Computed values

NbAu4 (space group R-3m), (0001) surface, 11.9 Å film by BEEF-vdW → density of states within about 0.2 eV of the Fermi level 0.505 states/eV per atom
GaSH (space group P1), As(S) (site 1 of 2), on 1 of 8 sublattice sites by rVV10 → substitution energy 2.14 eV
Y2CrAgC (space group P4/mmm) by r²SCAN → lattice constant a 5.023 Å, lattice constant c 3.889 Å
ZrMoO4 (space group I4_1/amd), Hf(Zr), on 1 of 4 sublattice sites by TASK → net spin moment of the cell 8.013 μB, largest spin moment on one atom 1.917 μB
Hf2ZrIrAu2Al3 (space group Amm2), (010) face, 11.6 Å thick layer by r²SCAN → surface energy 1.98 J/m²
CeRhPb (space group P-62m), (10-10) surface, 13.1 Å film by PBEsol → work function 3.12 eV
Rb2NaRhBr6 (space group P-3m1), (11-20) surface, 11.0 Å film by HSE12s → electron affinity 3.99 eV
La5Ag2Sb (space group I4/mcm), Mg substituting for Ag, 1 in 8 by PBEsol → density of states within about 0.4 eV of the Fermi level 1.294 states/eV per atom